DFT results

* tetragonal B4CO4 (I-4, no. 82), (110) slab, 4.0 Å thick: HSE06 IP 8.54 eV
* rhombohedral HfSn2Se6 (R-3, no. 148): HISS calculated energy band gap 1.33 eV
* monoclinic PbO2 (lead dioxide) (C2/m, no. 12): optB86b-vdW D(E) averaged from about 0.2 eV below to about 0.2 eV above E_F 0.128 states/eV per atom
* BaSrBiF2 (I4mm): HSE06 (remark: doubtful: it includes the strain energy of another functional's geometry) E_form -2.80 eV/atom
* rhombohedral MgHfN2 (R-3m, no. 166), (10-10) slab, 3.7 Å thick: HSE03 IP 4.10 eV
* cubic BaCaZnIn (F-43m, no. 216), Zr substituting for Ca, 1/8 substitution: r2SCAN+D3(BJ) (remark: doubtful) energy of substitution 1.15 eV
* Fe3Pt2Ni5 (P4/mmm), Co substituting for Ni (site 2 of 3), 10% Co: PBEsol D(E) averaged from about 0.4 eV below to about 0.4 eV above E_F 1.152 states/eV per atom, spin polarization around the Fermi energy -40.48 %, net magnetic moment of the simulation cell (spin only) 24.33 Bohr magnetons, largest local magnetic moment (spin contribution) 2.741 Bohr magnetons
* triclinic FeGe3 (P-1, no. 2), neutral Ge vacancy (site 3 of 3), 32-atom cell, Fe-rich growth conditions: r2SCAN formation energy E_f 1.46 eV